DFT results

cubic Cd4Te3Se (P-43m), Te-on-Cd antisite defect (Te_Cd) by HSE06 => charge-state transition level (+1/+2) referenced to the VBM 0.28 eV, charge-state transition level (+1/+2) under the CBM 1.17 eV, charge-state transition level (0/+1) referenced to the VBM 0.40 eV, charge-state transition level (0/+1) under the CBM 1.04 eV